DFT results

## CrFe2Rh (space group I4/mmm)
PET-OMat-S (machine-learned potential) results
shear modulus (Hill average): 75.91 GPa
Young's modulus (Hill average): 194.4 GPa
elastic constant C11: 207.4 GPa
elastic constant C12: 136.2 GPa
elastic constant C13: 111.2 GPa
elastic constant C33: 199.3 GPa